Computed values

Formula & System & Functional & Remark & Zn 2p core-level binding energy shift relative to the Zn average in the defect-free film [eV] \\
\hline
amorphous Ga-Zn oxide (Ga:Zn = 1:2) & Zn atom (with a share of the trapped electrons; neighbours O at 1.96, 2.04 and 2.10 Å; nearest metal Ga at 2.44 Å; 3.69 Å from the defect) at interstitial H (charge -1; as a hydroxyl; nearest metals Ga at 2.4 Å, Zn at 2.5 Å, Zn at 2.5 Å, Zn at 2.7 Å and Zn at 2.7 Å) & LAK ΔSCF on r2SCAN geometries & not checked against measurements; a learned potential made the glass; metals trap two of the electrons, and in HSE06 such forms are almost never as stable as charge +1; includes a lasting rearrangement of the glass; without the cell's charged background, about 0.2 eV higher per unit of positive charge & 0.20 \\